First-principles data

Compound & Symmetry & System & experimental value & Theory & Remark & Calculated VBM–CBM gap [eV] \\
\hline
NaMgAs & P4/nmm & - & - & DFT (PBEsol) & - & 0.99 \\
orthorhombic Ga3PAs2 & Imm2 & on the lattice of Al3PAs2 & - & r2SCAN meta-GGA & - & 1.30 \\
tetragonal Cd3ScLuLa & I4/mmm & on the lattice of LaLuScAg3 & - & r2SCAN meta-GGA & - & 0.00 \\
AlNbO4 & P2/c & - & - & GW (G0W0 from PBEsol) & - & 4.94 \\
cubic SnZnPdSc & F-43m & - & - & HSE06 hybrid DFT & - & 0.00 \\
MoPt2 & I4/mmm & on the lattice of TaPt2 & - & TPSS & - & 0.00 \\
orthorhombic SrHfO3 (strontium hafnium oxide) & Imma & - & SrHfO3 (cubic perovskite, Pm-3m): band gap = 6.1 eV & GW (G0W0 from r2SCAN) & - & 5.93 \\
Ti4O5 & I4/m & - & - & HSE06 hybrid DFT & - & 0.00 \\
monoclinic Cd6STe5 & C2/m & - & - & HSE06 hybrid DFT & - & 0.00 \\
monoclinic Bi3Al2Ga3Sb2 & C2 & +2.4% biaxial strain in the (001) plane & - & BEEF-vdW & - & 0.00 \\
trigonal SnPb2S2Te & P-3m1 & +2.4% uniaxial strain along [0001], other dimensions held & - & HSE06 hybrid DFT & - & 0.53 \\
orthorhombic Ga3NP2 & C222 & - & - & DFT-LDA & doubtful: the gap is so narrow that the bands may be crossed or inverted & 0.08 \\
Ga4As3Sb & Amm2 & on the lattice of In4As3Sb & GaAs0.75Sb0.25 (alloy, F-43m): band gap = 1.08 eV (film, 300 K, photoemission) & DFT (PBEsol) & - & 0.00 \\
Rb3CdH5 & I4/mcm & +0.8% biaxial strain in the (001) plane & - & HSE06 hybrid DFT & - & 4.16 \\
rhombohedral Au3Na2KSbP & R3m & +1.6% biaxial strain in the (0001) plane, other dimensions held & - & DFT (PBEsol) & - & 0.21 \\
monoclinic Ti4PAsBiSb & P2/m & +3% biaxial strain in the (001) plane, other dimensions held & - & LAK & - & 0.00 \\